At the r²SCAN level, an O atom (bonded to 2 In, 1 Ga and 1 Zn; 2.79 Å from the defect) at an O vacancy holding two H (charge +2; as one H on metal and a hydroxyl; the missing O was bonded to 4 In; nearest metals In at 2.1 Å, In at 2.3 Å, In at 2.6 Å, In at 2.6 Å and In at 3.3 Å) in amorphous In-Ga-Zn oxide (In:Ga:Zn = 4:2:3) (remark: not checked against measurements; a learned potential made the glass; without the cell's charged background, about 0.2 eV higher per unit of positive charge; with the core hole its sign may differ) shows an initial-state O 1s binding-energy shift (relative to its element's mean in the defect-free film) of 0.14 eV and an initial-state O 1s binding-energy shift (relative to the same atom without the defect) of 0.27 eV.